| compound | system | theory | remark | oxygen-17 quadrupolar coupling C_Q [MHz] |
|---|---|---|---|---|
| amorphous In-Ga oxide (In:Ga = 1:5) | O atom (bonded to 1 In and 2 Ga; 3.60 Å from the defect) at interstitial H (charge -1; as H on metal; nearest metals Ga at 1.7 Å, In at 1.8 Å, Ga at 2.3 Å, In at 2.8 Å and Ga at 3.6 Å) | LAK on r²SCAN geometries | such values missed their lab check; a learned potential made the glass; usually not the lowest form at this charge | 4.40 |